Simulation summary

Formula	Space group	Functional	Volume [Å^3/atom]
Pt2CoAl3	P4/mmm	MACE-MPA-0 (machine-learned potential)	14